DFT results

[Ni(NH3)3(OH)(H2O)2]⁺ cation in water, geometry: octahedral, multiplicity: 3; B3LYP-D4/C-PCM with no outer waters; Ni–NH3 bond length: 2.094 Å; length of the Ni–O(H) bond: 2.060 Å; shortest bond distance between nickel and an aqua ligand: 2.256 Å; d_max(Ni–OH2): 2.264 Å